We ran PBEsol on tetragonal Al₄AsP₃O₁₆ [No. 82] (remark: doubtful) and found that its hole mass (harmonic mean over directions) is 5.601 m_e.